Calculations on MgSnAs2 (space group R3m) with PBE+D3(BJ) yield a volume of 27 Å³/atom.